We ran r²SCAN+rVV10 on Al5Sb4P (P21) and found that its E_f is -0.31 eV atom⁻¹. We ran DFT-r2SCAN on Zr5B4 (#71) and found that its E_f is -0.64 eV atom⁻¹. When SnSe3 (#5) is calculated with r²SCAN+rVV10, the E_f is -0.32 eV atom⁻¹. When NiNb2N4 (C2/m) is calculated with DFT-r2SCAN, the E_f is -0.68 eV atom⁻¹. We ran r²SCAN+rVV10 on YBiS3 (C2/m) (no spin) and found that its E_f is -1.22 eV atom⁻¹. When ScInN2 (#33) is calculated with DFT-r2SCAN, the E_f is -0.99 eV atom⁻¹. We ran DFT-r2SCAN on IrCuZn3 (#65) and found that its E_f is -0.20 eV atom⁻¹. We ran r²SCAN+rVV10 on Ag2MnSe3S (P63/mmc) and found that its E_f is -0.17 eV atom⁻¹. We ran DFT-r2SCAN on CuRuO3 (#14) and found that its E_f is -0.85 eV atom⁻¹. We ran r²SCAN+rVV10 on LaAg3Sb2 (I4/mmm) and found that its E_f is -0.54 eV atom⁻¹. When Ni2Rh2O5 (#12) is calculated with r²SCAN+U, the E_f is -1.02 eV atom⁻¹. We ran DFT-r2SCAN on Ga2TaO5 (#1) and found that its E_f is -2.43 eV atom⁻¹. We ran DFT-r2SCAN on GdWC2 (#62) and found that its E_f is -0.32 eV atom⁻¹. When GaV2O6 (#8) is calculated with r²SCAN+U, the E_f is -2.25 eV atom⁻¹. When Ir2Zn3Sn5 (C2/c) is calculated with DFT-r2SCAN, the E_f is -0.22 eV atom⁻¹. We ran DFT-r2SCAN on Be6P3N (#206) and found that its E_f is -0.35 eV atom⁻¹. When SnP2S6 (#146) is calculated with DFT-r2SCAN, the E_f is -0.36 eV atom⁻¹. We ran DFT-r2SCAN on VGe (#221) and found that its E_f is -0.14 eV atom⁻¹. We ran r²SCAN+U on double perovskite Ca2MnWO6 and found that its E_f is -2.79 eV atom⁻¹. We ran r²SCAN+rVV10 on TaVSbTe6 (P-3) and found that its E_f is -0.29 eV atom⁻¹. When Cr2RuSb6 (P21/c) is calculated with r²SCAN+rVV10, the E_f is -0.15 eV atom⁻¹. When NiScGa2S5 (#160) is calculated with r²SCAN+rVV10, the E_f is -1.09 eV atom⁻¹. We ran r²SCAN+rVV10 on Cs4SnTe4 (#121) and found that its E_f is -0.96 eV atom⁻¹. We ran DFT-r2SCAN on RuReO4 (P21) and found that its E_f is -1.43 eV atom⁻¹. We ran r²SCAN+U on NaMn2O3 (P-31m) and found that its E_f is -1.91 eV atom⁻¹. We ran r²SCAN+rVV10 on ScAs3Se6 (#11) and found that its E_f is -0.56 eV atom⁻¹. When BaLaNbO5 (#129) is calculated with DFT-r2SCAN, the E_f is -3.23 eV atom⁻¹. We ran DFT-r2SCAN on TlYbZnCl7 (P-1) and found that its E_f is -1.62 eV atom⁻¹. When SrCaAgF5 (#129) is calculated with DFT-r2SCAN, the E_f is -3.45 eV atom⁻¹. We ran DFT-r2SCAN on TlGeSe3 (#167) and found that its E_f is -0.13 eV atom⁻¹. When Au5VO4 (#2) is calculated with r²SCAN+U, the E_f is -0.75 eV atom⁻¹. We ran DFT-r2SCAN on SrTiO2(TeO3) (#14) and found that its E_f is -2.52 eV atom⁻¹.